{"formula": "delta-molybdenum mononitride", "sg": "P63mc", "case": "+1.5% (0001) biaxial strain", "xc": "SevenNet-l3i5 (machine-learned potential)", "energy relative to the unstrained structure [meV atom⁻¹]": 5.764, "⟨σ∥⟩ (tension positive) [GPa]": 5.827}
{"formula": "tetragonal Ti-Ta-Ru compound TiTaRu2", "sg": "P4/mmm", "case": "+0.5% (001) biaxial strain", "xc": "PET-MAD-S 1.6 (machine-learned potential)", "energy relative to the unstrained structure [meV atom⁻¹]": 0.575, "⟨σ∥⟩ (tension positive) [GPa]": 1.218}